First-principles data

Formula	Symmetry	System	Method	Remark	Result
Ti3Te4	R-3	-	r²SCAN	-	cell volume per atom 28.8 Å³/atom
CrPt	P4/mmm	-1% uniaxial strain along [001]	PET-OMat-S (machine-learned potential)	-	strain energy 0.626 meV per atom; applied uniaxial stress (σ > 0 for tension) -1.386 GPa
SrTiN2O8	C2/c	-3.6% biaxial strain in the (100) plane	GGA-PBEsol	-	m_h* (harmonic average over directions) 1.470 mₑ; strain energy 17.25 meV per atom; mean in-plane stress (negative in compression) -6.337 GPa
CuTl5	P4/mmm	-	HSE	doubtful: it includes the strain energy of another functional's geometry	heat of formation 0.10 eV atom⁻¹